Calculated properties

compound  space group  case  method  remark  result
ferroelectric orthorhombic hafnium oxide  -  Y incorporated on the Hf sublattice paired with Ta incorporated on the Hf sublattice, charge -1, spin 1/2, about C1 symmetry, nucleus: Hf with 7 O at 2.04 to 2.23 Å, 3.45 Å from the atom with the most spin  PBEsol on HSE06 geometries  the electron may be partly the host's own  Voronoi spin population of the atom 0.013 electrons
gas-phase reaction La(OMe)3 + NH3 → La(NH2)(OMe)2 + MeOH  -  -  transition-state theory on CCSD(T)//ωB97M-V  not checked against measurements; the saddle lies below the separated products; the reactants first form a complex; the barrier from the reactants' complex may be much higher  log10 of the effective first-order rate constant in s⁻¹ for 100 Pa of coreactant at 200 °C -1.4; log10 of the effective first-order rate constant in s⁻¹ for 100 Pa of coreactant at 300 °C 0.2; log10 of the effective first-order rate constant in s⁻¹ for 100 Pa of coreactant at 400 °C 1.4
splitting of N<sub>2</sub>H<sub>4</sub>* into 2 NH<sub>2</sub>* on the iridium (111) facet bearing an acetylacetonate (acac) adlayer of 3.1 ligands per nm²  -  1.61 nm² cell, acac: acetylacetonate  harmonic transition-state theory on optB88-vdW//rev-vdW-DF2  the same calculation in rev-vdW-DF2 missed its lab check on clean surfaces' barriers; the layer rearranges into a lower form than its reference; the layer has a lower arrangement that the search missed; the search may have missed a lower arrangement of the layer  log10 of the site-normalized backward rate constant in s⁻¹ at unit coverages, 300 °C 7.9
low-density amorphous InGaZnO<sub>4</sub> (5.24 g/cm³)  -  mean spectrum of 8 random O atoms, melt-quench model no. 5, without defects, 1 eV smearing, energy calibration from the experimental ZnO peak position  r²SCAN with half a core hole  such values missed their lab check; a learned potential made the glass  O K-edge absorption onset at a cross section of 0.25 Mb 531.85 eV; normalized first moment of the O K-edge XAS spectrum over 528–548 eV 538.87 eV; energy position E<sub>max</sub> of the only O K-edge XAS maximum 534.6 eV
SiO<sub>2</sub>(101) (α-cristobalite, 4.9 single silanols/nm²)  -  band of the rock of CH3 bonded to Si (mixed with the antisymmetric Si-C stretch of CH3 bonded to Si; the 2nd highest in wavenumber of 3 such; 2 modes per cell) at the reacting site before the step O-SiMe3* + Si2Cl6 → O-Si(SiCl3)Cl2* + SiMe3Cl (earlier: SiMe3(NMe2) binds at O-H and loses NMe2 as HNMe2; SiCl3 = trichlorosilyl), cell area 1.6 nm²  rev-vdW-DF2  not checked against measurements  IR intensity per cell with the field normal to the surface 0.2 km/mol
a-InGaZnO (In:Ga:Zn = 1:2:1)  -  Zn atom (neighbours O at 1.92, 1.95, 1.98 and 2.09 Å; nearest metal Ga at 3.07 Å; 2.68 Å from the defect) at an O vacancy with one H 3.4 Å away (charge 0; as H on metal; the missing O was bonded to 1 In, 2 Ga and 1 Zn; the metals nearest to the vacant site are In at 1.8 Å, Zn at 2.0 Å, Ga at 2.5 Å, Ga at 3.2 Å and Ga at 3.3 Å)  LAK on r²SCAN geometries  a learned potential made the glass; this form is never the stable one in HSE06  site-projected s spin magnetisation (PAW sphere) 0.004 electrons; p-orbital spin population in the atom's PAW sphere 0.004 electrons; d component of the site-projected spin magnetisation (PAW sphere) 0.003 electrons
corundum (alumina)  -  Pd incorporated on the Al sublattice, charge 0, spin 1/2, about C1 symmetry, nucleus: Pd with 6 O at 1.98 to 2.14 Å, part of the defect and with the most spin  DD-PBE0 on HSE06 geometries  -  Voronoi spin population of the atom 0.636 electrons
gaseous Si(OEt)4  -  name: tetraethoxysilane (TEOS)  binary-encounter-Bethe (BEB) theory on G0W0 levels//ωB97X-D3(BJ)  not checked against measurements  total electron impact ionisation cross-section at 100 eV 32.5 Å²; total electron impact ionisation cross-section at 200 eV 26.4 Å²; total electron impact ionisation cross-section at 500 eV 15.7 Å²; total electron impact ionisation cross-section at 1000 eV 9.58 Å²
amorphous gallium zinc oxide with an atomic Ga:Zn ratio of 2:1  -  O atom (of a hydroxyl; neighbours Ga at 1.91 Å (which has 5 O), Zn at 1.93 Å (4 O); H at 0.984 Å; 0.98 Å from the defect) at interstitial H (charge +1; as a hydroxyl; nearest metals Ga at 2.4 Å, Ga at 2.5 Å, Zn at 2.5 Å, Ga at 2.6 Å and Ga at 3.4 Å), smeared by 1 eV, energy axis anchored to the peak position measured for ZnO  r²SCAN with a full core hole  not checked against measurements; a learned potential made the glass; includes a lasting rearrangement of the glass  maximum cross-section σ<sub>max</sub> of the 1st of 4 O K-edge absorption peaks 1.25 Mb; cross section at the 2nd of 4 maxima in the O K-edge NEXAFS 0.85 Mb; O K-edge NEXAFS cross section at the 3rd of 4 maxima 0.76 Mb; O K-edge XAS intensity at the top of peak 4 of 4 (as a cross section) 0.47 Mb
amorphous In-Ga-Zn oxide (In:Ga:Zn = 1:1:4)  -  O atom (bonded to 4 Zn; 3.85 Å from the defect) at an O vacancy (charge 0; the missing O was bonded to 1 Ga and 2 Zn; nearest metals Ga at 1.5 Å, Zn at 1.7 Å, Zn at 2.2 Å, Zn at 3.1 Å and Zn at 3.2 Å)  r2SCAN meta-GGA  such values missed their lab check; a learned potential made the glass; the sign means little, as η is near 1  ¹⁷O quadrupole coupling C_Q (eQV_zz/h) 2.08 MHz; asymmetry parameter η of the electric field gradient tensor 0.99
Ga-doped polar orthorhombic Hf<sub>0.5</sub>Zr<sub>0.5</sub>O<sub>2</sub> (Pca2₁) with Ga on 12.5% of cation sites and charge-compensating vacancies on 3.12% of O sites  -  (111) layer, 0% biaxial strain, one quasi-random Hf<sub>14</sub>Zr<sub>14</sub>Ga<sub>4</sub>O<sub>62</sub> structure, lowest polarization-inversion path found with no constraint on the path, 32 formula units  r²SCAN+rVV10  -  transition-state cell volume normalized per cation site 33.00 Å^3; calculated energy band gap (at the transition state) 3.96 eV
chlorine-terminated Si<sub>0.5</sub>Ge<sub>0.5</sub> (100) in the 2×1 reconstruction with singly capped dimer atoms  -  one impact of a neutral 35 eV Ar atom, 0° incidence (along the normal), aimed 0.1 Å from the top Si atom, passing an Cl 1.9 Å above the top at 0.64 Å and an Si at the top at 0.10 Å, slab temperature 0 K  r²SCAN+rVV10 on r²SCAN geometries  not checked against measurements; the slab is thin for this impact; one trajectory, not a mean  residual energy change ΔE (relaxed slab and departed species at rest minus unperturbed slab and free projectile) 5.19 eV
the aqueous equilibrium [TiO(C2H3O2)2(H2O)2] ⇌ [Ti(C2H3O2)2(OH)3]⁻ + H⁺  -  ligand, in any protonation state: acetate  ωB97M-V/SMD//B3LYP-D4 with 12 explicit outer waters plus a DLPNO-CCSD(T) correction found without them  the same calculation in ωB97M-V/SMD missed its lab check; the method's mean absolute error on like measurements is 1.9 log units  pKa (25 °C) 12.9
atomic F adsorbed on Al/Cu-terminated θ-CuAl2(101)  -  -  optB88-vdW//rev-vdW-DF2  the same calculation in rev-vdW-DF2 missed its lab check on binding energies  harmonic Gibbs free energy of adsorption at 10 Pa and 200 °C -4.48 eV; harmonic Gibbs free energy of adsorption at 10 Pa and 300 °C -4.28 eV; harmonic Gibbs free energy of adsorption at 10 Pa and 400 °C -4.08 eV
YF<sub>3</sub> surface with (010) orientation  -  reaction Y(HCOO)2* + F* + HCOOH(g) → Y(HCOO)3* + HF(g) at a top Y atom (originally bonded to 8 F), 1.66 nm² surface cell  r²SCAN+rVV10  not checked against measurements; a state may be metastable  ligand uptake energy (negative = exothermic) -0.11 eV
adsorbate-free Au(111) surface  -  ordered monolayer of the alcohol C8H18O (R-OH → RO* + ½ H2, R = octyl), 5.49 molecules/nm², 2 per cell  BEEF-vdW on rev-vdW-DF2 geometries  not checked against measurements; without the herringbone reconstruction  reaction energy per molecule relative to the uncoated surface and gas-phase molecules (negative = favorable) 0.79 eV; bare-substrate work function 5.37 eV
acetylacetonate complex Al(acac)Cl<sub>2</sub> adsorbed on the Al-terminated (100) surface of NiAl  -  acac: acetylacetonate  RPBE//rev-vdW-DF2  the same calculation in rev-vdW-DF2 missed its lab check on binding energies; an adsorbate has partly split  harmonic Gibbs free energy of adsorption at 10 Pa and 200 °C -0.06 eV; harmonic Gibbs free energy of adsorption at 10 Pa and 300 °C 0.26 eV; harmonic Gibbs free energy of adsorption at 10 Pa and 400 °C 0.58 eV
gaseous GaMe2(OSiMe3)  -  name: dimethyl(trimethylsiloxo)gallium  G0W0@ωB97X-D3(BJ)//ωB97X-D3(BJ)  not checked against measurements  electron binding energy of occupied level 14, numbered downward from the highest with degenerate levels taken together 22.2 eV; electron binding energy of occupied level 15, numbered downward from the highest with degenerate levels taken together 22.7 eV; electron binding energy of occupied level 16, numbered downward from the highest with degenerate levels taken together 25.8 eV; electron binding energy of occupied level 17, numbered downward from the highest with degenerate levels taken together 29.1 eV
a-InGaZnO (In:Ga:Zn = 1:3:6)  -  Ga atom (bonded to 4 O; 3.35 Å from the defect) at an O vacancy (charge 0; the missing O was bonded to 2 Ga and 1 Zn; nearest metals Ga at 1.5 Å, Ga at 1.6 Å, Zn at 2.4 Å, Ga at 3.3 Å and Zn at 3.5 Å)  r2SCAN meta-GGA  not checked against measurements; a learned potential made the glass; with the core hole its sign may differ  Ga 1s XPS binding energy shift (initial-state approximation) referenced to the mean of all Ga sites in the defect-free film 0.67 eV; defect-induced initial-state shift in the Ga 1s binding energy of the same atom 0.12 eV
acidic hydrolysis of Si(OH)<sub>3</sub>-F with H<sub>3</sub>O⁺ in aqueous solution (Si–F bond scission)  -  with 6 extra explicit water molecules and 1 M etchant, via an associative route  B3LYP-D4/C-PCM  this method missed its lab check; probably too high, as the hydronium must stay beside the bond  free energy difference at 25 °C between the two points that fix the ωB97M-V barrier (upper minus lower) 68.6 kJ/mol
Si dangling-bond defect of the Si_2O≡Si type near the interface of SiO<sub>2</sub> on Si(001)  -  1.2 Å into the Si from interface 1, total charge 0, reaction: Si-H → bare Si + H on a nearby anion  HSE06 + transition-state theory with a kT/h prefactor  one path at one site in one model; this method missed its lab check  log10 of the ZPE-corrected forward rate constant in s⁻¹ at 125 °C -24.9; log10 of the ZPE-corrected forward rate constant in s⁻¹ at 400 °C -9.2
ZnF<sub>2</sub>(110) slab with one more ZnF<sub>2</sub> unit  -  reaction ZnBr* + F* + HBr(g) → ZnBr2* + HF(g) at the added Zn atom (originally bonded to 5 F), 1.65 nm² surface cell  r²SCAN+rVV10  not checked against measurements  ligand uptake energy (negative = exothermic) -0.42 eV
amorphous indium gallium oxide with an atomic In:Ga ratio of 3:1  -  O atom (bonded to 2 In and 1 Ga; 3.85 Å from the defect) at two interstitial H from a split H2 (charge 0; as one H on metal and a hydroxyl; the metals nearest to either H are In at 1.9 Å, In at 2.4 Å, Ga at 2.4 Å, In at 2.5 Å and In at 2.9 Å)  r2SCAN meta-GGA  not checked against measurements; a learned potential made the glass; with the core hole its sign may differ  O 1s XPS binding energy shift (initial-state approximation) referenced to the mean of all O sites in the defect-free film 0.42 eV; defect-induced initial-state shift in the O 1s binding energy of the same atom 0.27 eV
monoclinic Hf<sub>0.5</sub>Zr<sub>0.5</sub>O<sub>2</sub>, space group P21/c, with Ga on 9.38% and P on 9.38% of cation sites  -  zero stress, one Hf<sub>13</sub>Zr<sub>13</sub>Ga<sub>3</sub>P<sub>3</sub>O<sub>64</sub> special quasirandom structure (SQS)  r²SCAN+rVV10  -  mean Born dynamical charge of Ga 3.47 e; mean Born dynamical charge of Hf 5.13 e; mean Born dynamical charge of Zr 5.20 e; mean Born dynamical charge of P 4.08 e; mean Born dynamical charge of O -2.45 e
HfZrO4  Pc  Y on Hf's site next to a vacancy of O, polar orthorhombic phase, Hf and Zr in alternate (001) planes, charge 0, spin 1/2, on the O site with 2 Hf and 1 Zr at a mean 2.11 Å, about C1 symmetry, nucleus: Zr with 7 O at 2.04 to 2.28 Å, 3.54 Å from the atom with the most spin  DD-PBE0 on HSE06 geometries  -  e²qQ/h (⁹¹Zr) 22.4 MHz; Voronoi spin population of the atom 0.006 electrons
LaF<sub>3</sub> surface with (0001) orientation  -  ligand transfer F* + BBr3 → Br* + BFBr2, which hands Br to a top La atom (originally bonded to 9 F), 1.33 nm² surface cell  r²SCAN+rVV10  -  change in zero-point energy from the adsorbed state to the transition state -0.01 eV; ΔZPE‡ (separated reactants → TS) 0.03 eV; ZPE correction to the adsorption energy before reaction 0.04 eV; zero-point contribution to the reaction energy with reactants and products both at infinite separation 0.03 eV
the reaction HfNI3* + H* → HfNI2* + HI* on Hf/N-terminated HfN(100)  -  -  harmonic transition-state theory on r²SCAN+rVV10//rev-vdW-DF2  the same calculation in rev-vdW-DF2 missed its lab check on barriers; freeing the products takes more than this barrier; a much lower path may exist; the path's real top is probably higher; only an estimate, as no saddle converged; a reactant or product has no intact minimum  log10 of the forward rate constant in site⁻¹ s⁻¹ at 200 °C and unit coverages -16.7; log10 of the forward rate constant in site⁻¹ s⁻¹ at 300 °C and unit coverages -11.5; log10 of the forward rate constant in site⁻¹ s⁻¹ at 400 °C and unit coverages -7.9
clean Ti(0001) slab  -  etch step CH3Cl(g) → CH3 (on 3 Ti) + Cl (on 3 Ti) (CH3Cl breaking its C-Cl bond), 1.19 nm² surface cell  RPBE//r²SCAN+rVV10  not checked against measurements; its electronic state is in doubt; r2SCAN+rVV10's magnetism here may be an artefact  reactant adsorption energy before reaction (negative means binding) -0.08 eV; reaction energy referenced to the separated reactants -3.29 eV
bare RuO2(110)  -  ordered monolayer of the amine C4H11N (R-NH2 → RNH2*, R = butyl), 2.55 molecules per nm², 1 per cell  rev-vdW-DF2  not checked against measurements; r2SCAN+rVV10's magnetism here may be an artefact  bare-substrate work function 5.67 eV
the reaction CH3CH2CH2CH3* → CH3CH2CH2CH2* + H* on Si/Ti-terminated C54-TiSi2(131) (axes a < b < c)  -  -  optB88-vdW//rev-vdW-DF2  not checked against measurements  reaction energy with each species adsorbed separately 0.23 eV
zircon-type ZrSiO<sub>4</sub>  -  Y incorporated on the Zr sublattice, charge +1, spin 1, about C1 symmetry, nucleus: Zr with 8 O at 2.06 to 2.31 Å, 7.08 Å from the atom with the most spin  DD-PBE0 on HSE06 geometries  the isotropic part lacks core polarization  axial hyperfine parameter b of ⁹¹Zr (defined by A∥ = a + 2b) 0.27 MHz
t-phase Hf<sub>0.5</sub>Zr<sub>0.5</sub>O<sub>2</sub> (space group P42/nmc) with 3.12 cation% Y and 3.12 cation% P  -  zero stress, one Hf<sub>15</sub>Zr<sub>15</sub>YPO<sub>64</sub> special quasirandom structure (SQS)  r²SCAN+rVV10  not checked against measurements  Hill-averaged bulk modulus 186 GPa; Hill average of the shear modulus, μ<sub>H</sub> 47 GPa